| compound | symmetry | case | method | remark | result |
|---|---|---|---|---|---|
| Ni5Ga2Sb | I4/mmm | (100) surface, 3.7 Å film | r²SCAN | - | work function 4.52 eV |
| Ga3PtZr2 | P63/mmc | - | r²SCAN | - | density of states within about 0.4 eV of the Fermi level 0.710 states/eV per atom |
| Ir6Hf2B | Fm-3m | - | r²SCAN | - | formation energy -0.94 eV per atom |
| Ni8Co3Fe | P-31m | - | DFT-LDA | doubtful: it includes the strain energy of another functional's geometry | formation energy -0.01 eV per atom |
| (110) AlPd2Zr2Sb surface | I-42d | 11.0 Å film | DFT-LDA | doubtful: it includes the strain energy of another functional's geometry | surface energy 1.95 J/m² |
| WHfO4 | - | thin (100)-oriented layer, about 10 Å thick ({110} on the underlying tetragonal axes), with Se for the outermost O | r²SCAN | - | work function 5.35 eV |
| PaO2 | Fm-3m | (110) surface, 7.6 Å film | r2SCAN-L | doubtful: it includes the strain energy of another functional's geometry | surface energy 1.44 J/m² |
| (11-20) KRb4H5 surface | R-3m | 8.3 Å film | r²SCAN | - | electron affinity 0.47 eV |
| (100) AlZnFe2 surface | I-4m2 | 3.6 Å film | r²SCAN | doubtful | spin polarisation near the Fermi level -36.93 % |
| (10-10) NiScLaP2 surface | P63mc | 13.8 Å film | HSE | doubtful: it includes the strain energy of another functional's geometry | surface energy 1.93 J/m² |
| (10-11) Ni6HfGe6 surface | P6/mmm | 3.8 Å film | r²SCAN | - | surface energy 1.35 J/m² |
| GaPt6Ti | P4/mmm | neutral V_Pt center (next to 4 Ga and 8 Pt), 32-atom cell, from the pure elements | PET-MAD-S 1.6 (machine-learned potential) | - | formation energy 1.30 eV |